| Formula | Space group | Functional | Result | measured |
|---|---|---|---|---|
| IrGe$_2$ | P6/mmm, No. 191 | r2SCAN meta-GGA | density 11.68 g/cm³; mean distance to the nearest neighbour 2.645 Å; lattice constant a 4.472 Å; lattice constant c 2.771 Å; shortest distance from Ir to another atom 2.771 Å | - |
| BaCaCdAs$_2$ | Cmc2$_1$, No. 36 | r2SCAN meta-GGA | density 5.128 g/cm³; mean distance to the nearest neighbour 2.890 Å; lattice constant a 4.458 Å; lattice constant b 17.84 Å; lattice constant c 7.160 Å; mean distance from the As site to its first shell of neighbours 3.008 Å | - |
| TaNb$_3$AsBi$_3$ | Pmm2, No. 25 | r2SCAN meta-GGA | density 11.13 g/cm³; mean distance to the nearest neighbour 2.781 Å; lattice constant a 3.689 Å; lattice constant b 3.724 Å; lattice constant c 12.62 Å; mean distance from the Bi site to its 6 nearest neighbours 2.856 Å | - |
| Ga$_6$N$_2$SbAs$_3$ | P1, No. 1 | DFT (PBEsol) | density 5.769 g/cm³; mean distance to the nearest neighbour 2.146 Å; lattice constant a 6.501 Å; lattice constant b 6.505 Å; lattice constant c 6.568 Å; mean distance from As to its 4 nearest neighbours 2.446 Å | - |
| NaAlSnPbO$_6$ | R3, No. 146 | HSE06 hybrid DFT | density 6.729 g/cm³; mean distance to the nearest neighbour 1.985 Å; lattice constant a 5.277 Å; lattice constant c 14.49 Å; mean distance from Pb to its 6 nearest neighbours 2.186 Å; mean distance from Sn to its 6 nearest neighbours 2.071 Å | - |
| RbSnInBr$_2$Cl$_4$ | C2, No. 5 | DFT (PBEsol) | density 3.306 g/cm³; mean distance to the nearest neighbour 2.676 Å; lattice constant a 7.303 Å; lattice constant b 12.03 Å; lattice constant c 7.108 Å; β of the conventional cell 93.31 ° | - |
| bismuth antimonate (BiSbO$_4$) | I4$_1$/a, No. 88 | HSE06 hybrid DFT | density 8.053 g/cm³; mean distance to the nearest neighbour 1.977 Å; lattice constant a 5.325 Å; lattice constant c 11.48 Å; mean distance from the Bi site to its 8 nearest neighbours 2.450 Å | - |
| Rb$_2$SrCd$_2$O$_4$ | C2/m, No. 12 | r2SCAN meta-GGA | density 5.067 g/cm³; mean distance to the nearest neighbour 2.319 Å; lattice constant a 13.12 Å; lattice constant b 3.798 Å; lattice constant c 9.303 Å; β of the conventional cell 129.3 ° | - |
| Co2Ni4AlGe5 | I4/mmm | r2SCAN meta-GGA | density 8.421 g/cm³; mean distance to the nearest neighbour 2.498 Å; lattice constant a 4.093 Å; lattice constant c 17.48 Å; mean distance from the Co site to its 14 nearest neighbours 2.683 Å | - |
| SrTi2Ir3 | P4/mmm | r2SCAN meta-GGA | density 12.15 g/cm³; mean distance to the nearest neighbour 2.685 Å; lattice constant a 3.091 Å; lattice constant c 10.87 Å; mean distance from the Sr site to its 12 nearest neighbours 3.206 Å | - |
| TiWRu6 | P4/mmm | DFT (PBEsol) | density 12.55 g/cm³; mean distance to the nearest neighbour 2.686 Å; lattice constant a 3.822 Å; lattice constant c 7.594 Å; mean distance from the W site to its 12 nearest neighbours 2.688 Å | - |
| Al$_4$NP$_2$As | P$\bar{4}$m2, No. 115 | r2SCAN meta-GGA | density 3.003 g/cm³; mean distance to the nearest neighbour 2.232 Å; lattice constant a 3.733 Å; lattice constant c 10.27 Å; mean distance from the As site to its 4 nearest neighbours 2.400 Å | - |
| Ru$_2$Si | Fm$\bar{3}$m, No. 225 | DFT (PBEsol) | density 8.867 g/cm³; mean distance to the nearest neighbour 2.410 Å; lattice constant a 5.566 Å; mean distance from the Ru site to its 4 nearest neighbours 2.410 Å | Ru2Si (orthorhombic, Pnma): density 9.75 g/cm³ |
| Sn$_3$Pb$_2$Si$_3$ | Amm2, No. 38 | r2SCAN meta-GGA | density 5.837 g/cm³; mean distance to the nearest neighbour 2.597 Å; lattice constant a 4.395 Å; lattice constant b 8.761 Å; lattice constant c 12.63 Å; mean distance from Sn to its 4 nearest neighbours 2.755 Å | - |
| CaFeRuGe$_2$ | I$\bar{4}$m2, No. 119 | r2SCAN meta-GGA | density 6.530 g/cm³; mean distance to the nearest neighbour 2.581 Å; lattice constant a 3.989 Å; lattice constant c 10.94 Å; mean distance from the Fe site to its 4 nearest neighbours 2.448 Å | - |
| ZrHfZn$_4$ | F$\bar{4}$3m, No. 216 | r2SCAN meta-GGA | density 9.027 g/cm³; mean distance to the nearest neighbour 2.733 Å; lattice constant a 7.312 Å; mean distance from the Hf site to its 16 nearest neighbours 3.065 Å | - |
| Cd$_6$SeTe$_5$ | P$\bar{4}$m2, No. 115 | DFT (PBEsol) | density 5.817 g/cm³; mean distance to the nearest neighbour 2.771 Å; lattice constant a 4.553 Å; lattice constant c 19.16 Å; mean distance from the Cd site to its 4 nearest neighbours 2.782 Å | - |
| Ba$_4$Po$_3$Te | Pm$\bar{3}$m, No. 221 | r2SCAN meta-GGA | density 5.871 g/cm³; mean distance to the nearest neighbour 3.586 Å; lattice constant a 7.171 Å; mean distance from Po to its 6 nearest neighbours 3.586 Å; mean distance from Te to its 6 nearest neighbours 3.586 Å | - |
| ScTaN$_2$O | Fmm2, No. 42 | HSE06 hybrid DFT | density 7.067 g/cm³; mean distance to the nearest neighbour 1.992 Å; lattice constant a 7.619 Å; lattice constant b 7.727 Å; lattice constant c 8.618 Å; mean distance from the Sc site to its 8 nearest neighbours 2.453 Å | - |
| Mg$_8$SeTe$_7$ | P3m1, No. 156 | r2SCAN meta-GGA | density 3.690 g/cm³; mean distance to the nearest neighbour 2.752 Å; lattice constant a 4.533 Å; lattice constant c 29.51 Å; mean distance from the Mg site to its 4 nearest neighbours 2.774 Å | - |
| Ti$_2$As$_3$S | P4mm, No. 99 | r2SCAN meta-GGA | density 5.823 g/cm³; mean distance to the nearest neighbour 2.620 Å; lattice constant a 3.641 Å; lattice constant c 7.585 Å; mean distance from the Ti site to its 9 nearest neighbours 2.716 Å | - |
| Sc$_2$TiO | Cmmm, No. 65 | r2SCAN meta-GGA | density 3.961 g/cm³; mean distance to the nearest neighbour 2.140 Å; lattice constant a 4.223 Å; lattice constant b 9.616 Å; lattice constant c 3.175 Å; mean distance from the Ti site to its 2 nearest neighbours 2.112 Å | - |
| Ti$_2$VW | Fm$\bar{3}$m, No. 225 | r2SCAN meta-GGA | density 8.621 g/cm³; mean distance to the nearest neighbour 2.745 Å; lattice constant a 6.338 Å; mean distance from the Ti site to its 8 nearest neighbours 2.745 Å | - |
| Li2TeSeO6F2 | Cm | r2SCAN+D3(BJ) | density 3.541 g/cm³; mean distance to the nearest neighbour 1.747 Å; lattice constant a 9.322 Å; lattice constant b 7.731 Å; β of the conventional cell 93.19 °; mean distance from Se to its 4 nearest neighbours 1.639 Å | - |
| Hf$_2$SnPtTe$_8$ | P3m1, No. 156 | r2SCAN+rVV10 | density 7.836 g/cm³; mean distance to the nearest neighbour 2.852 Å; lattice constant a 4.036 Å; lattice constant c 25.41 Å; mean distance from the Te site to its 3 nearest neighbours 2.854 Å | - |
| Li2O | P-3m1 | r2SCAN+rVV10 | density 1.607 g/cm³; mean distance to the nearest neighbour 1.900 Å; lattice constant a 3.074 Å; lattice constant c 3.772 Å; mean distance from the Li site to its 3 nearest neighbours 1.900 Å | Li2O (Fm-3m): density 2 g/cm³ (293 K) |
| Al$_2$PSb | R3m, No. 160 | r2SCAN meta-GGA | density 3.465 g/cm³; mean distance to the nearest neighbour 2.468 Å; lattice constant a 4.115 Å; lattice constant c 40.52 Å; mean distance from the Al site to its 4 nearest neighbours 2.528 Å | - |
| Zr2Ti2Se7S | Cm | r2SCAN+D3(BJ) | density 5.114 g/cm³; mean distance to the nearest neighbour 2.545 Å; lattice constant a 12.13 Å; lattice constant b 7.302 Å; lattice constant c 8.757 Å; β of the conventional cell 133.7 ° | - |
| V$_3$CuAg | Cmcm, No. 63 | r2SCAN meta-GGA | density 7.853 g/cm³; mean distance to the nearest neighbour 2.571 Å; lattice constant a 4.296 Å; lattice constant b 14.72 Å; lattice constant c 4.336 Å; mean distance from Ag to its 13 nearest neighbours 2.803 Å | - |
| Mg$_8$Ni$_3$Rh | C2/m, No. 12 | r2SCAN meta-GGA | density 3.953 g/cm³; mean distance to the nearest neighbour 2.625 Å; lattice constant a 8.703 Å; lattice constant b 8.708 Å; lattice constant c 5.685 Å; β of the conventional cell 112.6 ° | - |
| ZnGeSe$_3$ | R$\bar{3}$, No. 148 | HSE06 hybrid DFT | density 5.160 g/cm³; mean distance to the nearest neighbour 2.423 Å; lattice constant a 6.442 Å; lattice constant c 20.14 Å; mean distance from the Se site to its 3 nearest neighbours 2.499 Å | - |
| La$_2$AuSi | Amm2, No. 38 | r2SCAN meta-GGA | density 7.635 g/cm³; mean distance to the nearest neighbour 2.999 Å; lattice constant a 4.439 Å; lattice constant b 4.367 Å; lattice constant c 11.28 Å; mean distance from the Au site to its 2 nearest neighbours 2.810 Å | - |